single Cu adatom on Cu(111) with the in-plane lattice expanded by 1.5% in both directions; transition-state theory on PBEsol with r2SCAN+rVV10's prefactor (remark: not checked against measurements; only a scale, as the barrier is under 3 kT); site-to-site jump frequency per path along the easiest direction at 25 °C: 1.7e+11 s⁻¹; site-to-site jump frequency per path along the easiest direction at 100 °C: 2.8e+11 s⁻¹; site-to-site jump frequency per path along the easiest direction at 250 °C: 4.9e+11 s⁻¹; site-to-site jump frequency per path along the easiest direction at 400 °C: 6.8e+11 s⁻¹
a single W adatom on Ru(0001) with In in a quarter of its top layer; transition-state theory on r2SCAN+rVV10 with PBEsol's prefactor (remark: not checked against measurements; the slab's magnetism may be an artefact; the added element's arrangement is assumed); site-to-site jump frequency per path along the easiest direction at 25 °C: 6e-29 s⁻¹; site-to-site jump frequency per path along the easiest direction at 100 °C: 9.1e-21 s⁻¹; site-to-site jump frequency per path along the easiest direction at 250 °C: 1.9e-11 s⁻¹; site-to-site jump frequency per path along the easiest direction at 400 °C: 2.9e-06 s⁻¹